DFT results

DFT-r2SCAN run on YCrAl11 (C2/m, monoclinic) finished: electric field gradient (EFG) Vzz at yttrium nuclei = -3.50 ×10²¹ V/m², ηQ(Y) = 0.48, electric field gradient (EFG) Vzz at chromium nuclei = 1.44 ×10²¹ V/m², ηQ(Cr) = 0.28, absolute value of the nuclear quadrupole coupling constant of chromium = 5.22 MHz, highest pure quadrupole resonance frequency of chromium = 2.65 MHz
r²SCAN+SOC run on Ba2LaTaO6 (R-3, rhombohedral) finished: valence-band spin-splitting energy = 0.00 meV, valence-band spin-splitting coefficient α = 0.00 eV Å, energy separation of the spin-split conduction bands = 0.00 meV, CB spin-splitting coefficient α = 0.00 eV Å
DFT-r2SCAN run on MnRuAs (P-62m) finished: manganese 3d occupation number per atom = 5.5, DOS-weighted average of E − EF over occupied Mn 3d states = -3.40 eV, ruthenium 4d occupation number per atom = 7.5, DOS-weighted average of E − EF over occupied Ru 4d states = -2.71 eV, arsenic 4s occupation number per atom = 1.6, DOS-weighted average of E − EF over occupied As 4s states = -12.79 eV
DFT-r2SCAN run on MgZr2Pd2 (P4_2/mnm, tetragonal) finished: K0 = 122 GPa
DFT-r2SCAN run on Sc3Mg3PdPt2 (P-62m, hexagonal) finished: reflectance at a wavelength of 450 nm = 49 %, reflectance at a wavelength of 550 nm = 60 %, reflectance at a wavelength of 633 nm = 63 %, reflectance at a wavelength of 650 nm = 63 %
DFT-r2SCAN run on Sr2CePaO6 (P2_1/c, monoclinic) finished: nearest-neighbour bond length d(Pa–O) = 2.17 Å, nearest-neighbour bond length d(Ce–O) = 2.37 Å, nearest-neighbour bond length d(Sr–O) = 2.50 Å
r²SCAN+rVV10 run on C3H4N6O (P2_1/c, monoclinic) finished: shear modulus = 6.9 GPa, Young's modulus E = 18.0 GPa, Poisson ratio (ν) = 0.31, ρ = 1.75 g/cm3, hydrostatic bulk modulus = 15.4 GPa, AU = 1.3
r²SCAN+rVV10 run on CuH3IO6·H2O (P212121) finished: largest sphere-integrated spin magnetic moment = 0.67 Bohr magnetons, mean spin splitting ⟨ΔEs⟩ of the filled bands (topmost 1 eV) = 0.004 eV, splitting between spin-up and spin-down bands averaged over the bottom 1 eV of empty states = 0.002 eV, energy of the lowest competing magnetic order relative to the lowest altermagnetic order = 0.1 meV per magnetic atom
DFT-r2SCAN run on Ir3Ge7 (Im-3m, cubic) finished: mean atoms-in-molecules (AIM) charge on Ir = -1.01 e, mean atoms-in-molecules (AIM) charge on Ge = 0.43 e
DFT-r2SCAN run on Ca2LaAg2Al7 (R-3m, rhombohedral) finished: (ρλ)_max (worst transport axis) = 34.7 ×10⁻¹⁶ Ω m²
r²SCAN+rVV10 run on Pb2CuBr5 (C2/c, monoclinic) finished: electric field gradient (EFG) Vzz at copper nuclei = -1.73 ×10²¹ V/m², ηQ(Cu) = 0.99, absolute value of the nuclear quadrupole coupling constant of copper = 9.20 MHz, highest pure quadrupole resonance frequency of copper = 5.31 MHz
r²SCAN+rVV10 run on K4GeSiSe6 (P1, triclinic) finished: average Bader volume per K atom = 22.3 Å3, average Bader volume per Ge atom = 16.0 Å3, average Bader volume per Si atom = 8.7 Å3, average Bader volume per Se atom = 41.7 Å3
r²SCAN shifted to the HSE06 gap run on NaTm(SO4)2 (P21/m) finished: static index of refraction (electronic only) = 1.62, ε∞ = 2.63, index of refraction at 589 nm = 1.63, optical birefringence (λ → ∞) = 0.053, birefringence at 589 nm = 0.055, Abbe number Vd = 79
DFT-r2SCAN run on Ti5B2Se (I4/mcm) finished: E_form = -0.8 eV/atom
DFT-r2SCAN run on YPd2In (Fm-3m, cubic) finished: yttrium 4d occupation number per atom = 2.0, DOS-weighted average of E − EF over occupied Y 4d states = -2.75 eV, palladium 4d occupation number per atom = 9.3, DOS-weighted average of E − EF over occupied Pd 4d states = -3.16 eV, indium 5s occupation number per atom = 1.1, DOS-weighted average of E − EF over occupied In 5s states = -5.99 eV
DFT-r2SCAN run on CaMg7Si8O24 (P1, triclinic) finished: conduction-band effective mass at 3° from the a axis = 0.43 m₀, me* at 4° from b = 0.46 m₀, electron effective mass at 3° from c* = 0.48 m₀